With PBEsol energies in the five-frequency model, we obtain for Sb in the Cu matrix at −1.5 GPa and a temperature of 370 °C (remark: positive pressure is hydrostatic tension) an overall activation energy for diffusion of solute atoms of 1.80 eV.

With PBEsol energies in the five-frequency model, we obtain for Zr in the Cu matrix at −1.5 GPa and a temperature of 244 °C (remark: positive pressure is hydrostatic tension) an overall activation energy for diffusion of solute atoms of 1.68 eV.